Ca2Ge (dicalcium germanide) (space group Pnma), (100)-oriented surface, outermost layer Ca, subsurface Ca / DFT-r2SCAN / outward displacement of the outermost Ca atoms relative to the slab centre: -0.53 Å